First-principles data

Crystal  Symmetry  Case  Theory  Remark  Result  observed
Mo₂SSe₂Te  P2₁/m  -  vdW-DF-cx  -  electron effective mass 0.67 m0  -
MoTe4Br  P-1  -  r²SCAN+rVV10  doubtful  electron effective mass 0.44 m0  -
Al₂GaInO₆  R3  -  PBE+D3(BJ)  -  electron effective mass 0.28 m0  -
C₇Hf₃Nb₂Ti₂  Imm2  -0.75% (001) biaxial strain  PBEsol  -  longest C bond length in the first coordination shell 2.291 Å; relative change in the (001) interplanar spacing 0.416 %  -
MgAg2SiS4  P1  -  MACE-MPA-0 (machine-learned potential)  -  atomic volume 22.3 A^3/atom  -
cubic BaTiO3  Pm-3m  +2.4% biaxial strain in the (110) plane, other dimensions held  rigid-ion Morse (force field)  -  strain energy 17.17 meV atom⁻¹; average in-plane stress (tensile positive) 8.435 GPa  -
vacancy-ordered double perovskite Rb2SnBr6  Fm-3m  -  r2SCAN  doubtful  reciprocal of the direction-averaged inverse hole effective mass 1.178 m0  -
anti-K2NiF4-type Bi₂Ca₄O  -  +3% uniaxial deformation along [001]  MACE-MPA-0+D3(BJ) (machine-learned potential)  -  atomic volume 26.6 A^3/atom  -
Sc2GaAlO6  R3  -  MACE-MPA-0 (machine-learned potential)  without LO-TO splitting  ω_max(Γ) 652 1/cm  -
Co₂Fe₂NiPd₃  P2/m  -  EAM (force field)  -  softest optical mode frequency at q = 0 (negative if unstable) 47.07 1/cm  -
Al₂LuO₆Y  P4/mmm  same cell size and shape as LaYAl₂O₆  PBEsol  -  reciprocal of the direction-averaged inverse hole effective mass 0.739 m0  -
HfSi4C5  P3m1  -  HSE06@PBE  -  calculated Eg^dir 1.889 eV  -
ordered Cd₀.₅Hg₀.₅Te  P3m1  ordered, space group P3m1, 50% unlike pairs  PET-MAD-S 1.6 (machine-learned potential)  -  relative energy vs. the P3m1 ordering with 38% heteroatomic pairs 0.449 meV atom⁻¹  -
GeSe  -  sheet  PBEsol  -  ionization potential (IP) 4.29 eV  -
SSeZr  C2/m  -0.75% uniaxial deformation along [010]  GLLB-SC  -  calculated Eg 1.12 eV  SSeZr (P-3m1): band gap 1.46 eV (single crystal, n-type, approximate)
Sr2RuSnO6  P4/mmm  -  MACE-MPA-0 (machine-learned potential)  without LO-TO splitting  ω_max(Γ) 742 1/cm  -